{"compound": "Pb2CdSnTe4", "space_group": "No. 166", "method": "DFT-PBEsol", "wavenumber of the lowest-lying optical phonon at the Brillouin zone centre (negative if imaginary) [cm^-1]": 40.73}
{"compound": "Na2HgSnCl6", "space_group": "No. 146", "method": "DFT-PBEsol", "wavenumber of the lowest-lying optical phonon at the Brillouin zone centre (negative if imaginary) [cm^-1]": 52.11}
{"compound": "Fe2PtAgNi4", "space_group": "P4/mmm", "method": "DFT (r2SCAN)", "wavenumber of the lowest-lying optical phonon at the Brillouin zone centre (negative if imaginary) [cm^-1]": 116.6}
{"compound": "cadmium bromide", "system": "2D sheet, +2% in-plane uniaxial strain perpendicular to the shortest lattice vector, other dimensions fixed", "method": "DFT (LDA)", "wavenumber of the lowest-lying optical phonon at the Brillouin zone centre (negative if imaginary) [cm^-1]": 79.49}
{"compound": "C16H20S2", "space_group": "P-1", "system": "at 4 GPa", "method": "rVV10", "wavenumber of the lowest-lying optical phonon at the Brillouin zone centre (negative if imaginary) [cm^-1]": 66.09}
{"compound": "SrPbW2S8", "space_group": "No. 82", "method": "PET-MAD-S 1.6 (machine-learned potential)", "wavenumber of the lowest-lying optical phonon at the Brillouin zone centre (negative if imaginary) [cm^-1]": 29.54}
{"compound": "Mn2SiSe4", "space_group": "No. 121", "method": "DFT (r2SCAN)", "remark": "doubtful: it relaxed to a cell whose proportions differ from the given one's by over 8%", "wavenumber of the lowest-lying optical phonon at the Brillouin zone centre (negative if imaginary) [cm^-1]": 59.82}
{"compound": "PtNi4Al5", "space_group": "P4/m", "method": "SevenNet-l3i5 (machine-learned potential)", "wavenumber of the lowest-lying optical phonon at the Brillouin zone centre (negative if imaginary) [cm^-1]": 71.20}